{"compound": "Ga2Al2PSbAs2", "space_group": "Pm", "method": "PBEsol", "remark": "doubtful", "hole mass (harmonic mean over directions) [m_e]": 0.324}
{"compound": "Sc3Ga4AlAs8", "space_group": "Pm", "method": "PBEsol", "remark": "doubtful", "hole mass (harmonic mean over directions) [m_e]": 0.194}